Calculated properties

- Ti(0001) with 7.6 F per nm² on its terrace, etch step *TiF + *F → TiF2(g) (the Ti is an adatom, and takes F from the terrace), 1.19 nm² cell: transition-state theory on RPBE//r2SCAN+rVV10 (remark: not checked against measurements; its electronic state is in doubt; r2SCAN+rVV10's magnetism here may be an artefact; the initial surface has a lower form; the products lie above the transition state) log10 k for crossing the barrier at 25 °C (k in s⁻¹) 6.4, log10 k for crossing the barrier at 250 °C (k in s⁻¹) 9.3, log10 k for crossing the barrier at 600 °C (k in s⁻¹) 10.9